Computed values

| crystal | symmetry | case | functional | remark | result |
|---|---|---|---|---|---|
| PdAgO₂ | Pmmm | biaxial ε∥ = -1%, (001) plane | DFT-r2SCAN | - | unit cell dimension a 2.968 Å; b-axis length 3.321 Å; cell parameter along the c axis 5.474 Å; mass per unit volume 7.580 g/cc; average distance from each atom to its closest neighbor 2.044 Å; shortest Pd–X distance (X in the first shell) 2.004 Å |
| Na₂LaBiTe₃S | Pm | - | DFT-HSE06 | doubtful: it includes the strain energy of another functional's geometry | Na₂LaBiTe₄–Na₂LaBiS₄ mixing energy (P2/m endmembers as reference) 2.905 meV/atom |
| RbGaPH | P3m1 | - | DFT-HSE06 | - | calculated minimum vertical band gap 2.580 eV |
| KZnSb | P6₃/mmc | - | DFT-HSE06 | - | calculated minimum vertical band gap 1.358 eV |
| Sn₃Si₇ | I4̄m2 | +3% axial strain in the [110] direction | DFT-PBEsol | doubtful: the average over energy may be far from the value at the Fermi level itself, and can even change the other way | mean density of states in a window of roughly ±0.2 eV centred on EF 0.148 states/eV per atom |
| Fe₂Co | P3̄m1 | +3% biaxial (0001) strain at constant perpendicular cell length | DFT-r2SCAN | - | lowest optical-branch frequency at the BZ center (negative for an imaginary mode) 192.6 cm^-1 |
| RbCdYBrCl₅ | P1 | - | LAK | - | calculated band gap 4.64 eV |
| Be2MgCdSe4 | I-4 | - | DFT-r2SCAN | - | lowest optical-branch frequency at the BZ center (negative for an imaginary mode) 77.08 cm^-1 |
| TlInCl₃ | R3 | - | DFT-PBEsol | without LO-TO splitting | ω_max(Γ) 247 cm^-1 |
| HfBC | P6₃/mmc | - | DFT-r2SCAN | - | mean density of states in a window of roughly ±0.2 eV centred on EF 0.365 states/eV per atom; polarization-averaged intraband plasma energy 7.495 eV; in-plane Drude plasma frequency 7.311 eV; c-axis Drude plasma frequency 7.851 eV; bulk resistivity × MFP, directional mean 6.844 10⁻¹⁶ Ω m²; (ρλ)_ab 7.125 10⁻¹⁶ Ω m² |
| Mg2ScZn6 | P6/mmm | - | r2SCAN+D3(BJ)-ATM | - | E_f -0.19 eV per atom |
| Pd₂PtAl | P4/mmm | - | PET-OMat-S (machine-learned potential) | - | shear modulus (VRH average) 58.95 GPa; E_VRH 159.2 GPa; C11 242.0 GPa; C12 132.1 GPa; C13 157.4 GPa; C33 219.2 GPa |